- Ta(110) bonded to C40-type TaSi₂(11−21): r2SCAN+rVV10 (remark: this method failed its lab check) W_sep 4.34 J m⁻², interfacial work of adhesion (bounded above by 2γ of the metal) 4.34 J m⁻², Young's contact angle 59 deg
- Mo(110) bonded to fluorite-type PbF₂(110): r2SCAN+rVV10 (remark: this method failed a lab check: a work of adhesion's change between two substrates) W_sep 1.02 J m⁻², interfacial work of adhesion (bounded above by 2γ of the metal) 1.02 J m⁻², Young's contact angle 134 deg
- Cmcm ZrTe₅(010) covered by Im-3m Nb(110): r2SCAN+rVV10 W_sep 1.59 J m⁻², minimum interfacial distance 2.71 Å, work function difference (Nb minus ZrTe₅) 0.24 eV
- P6₃/mmc MoS₂(0001) covered by F-43m GaP(110): r2SCAN+rVV10 W_sep 0.27 J m⁻², minimum interfacial distance 3.37 Å, interfacial dipole shift -0.08 eV